{"formula": "Y2MoMnO7", "sg": "Fd-3m, cubic", "case": "random-alloy phase", "xc": "r²SCAN+U", "alloy formation energy relative to the end members [meV/atom]": -11.3, "enthalpic interaction parameter [eV per shared site]": -0.249, "net spin magnetic moment per atom [μB per atom]": 0.45, "density [g cm⁻³]": 5.53, "excess volume over the linear Vegard interpolation between end members [%]": 2.6}